Calculated properties

monoclinic intermetallic Co2Cu5Ni5 in C2/m, +1.5% equibiaxial strain in (001), other strain components zero by HSE → net magnetization 0.67 Bohr magnetons per atom
tetragonal intermetallic MnZn in P4/mmm by GGA-PBEsol → single-crystal elastic constant C12 52.36 GPa, single-crystal elastic constant C13 108.5 GPa, single-crystal elastic constant C33 151.5 GPa, single-crystal elastic constant C44 115.5 GPa, highest spin moment of any atom 2.833 μB, isotropic Poisson ratio (VRH) 0.279 [measured: Mn0.50Zn0.50 (alloy, β1, CsCl type, Pm-3m): ordered moment = 3.4 μB (for Mn, canted, total Mn moment, neutron diffraction)]